DFT results

LDA on r²SCAN+rVV10 geometries gives an unsupported 10-cation-layer (110) film of zinc-blende GaN (space group F-43m) (indices based on a 4.5 × 4.5 × 4.5 Å unit cell, 2×2 supercell, coverage of 6 H₂O per 57 Å² on each side) (remark: not checked against measurements) an energy relative to the bulk wurtzite (P63mc) phase and free H2O at 0 K of -237.4 meV per cation and an energy of the crystal that it was cut from relative to the bulk wurtzite (P63mc) phase of 11.4 meV per cation.
LDA on r²SCAN+rVV10 geometries gives a free-standing (110) film of 10 cation layers cut from zinc blende (F-43m) ZnO (indexed on a 4.5 × 4.5 × 4.5 Å cell, 2×2 cell, with 3 H2O taken up on each face per 58 Å² cell) (remark: not checked against measurements) an energy relative to the bulk wurtzite (P63mc) phase and free H2O at 0 K of 1.4 meV per cation and an energy of the crystal that it was cut from relative to the bulk wurtzite (P63mc) phase of 13.2 meV per cation.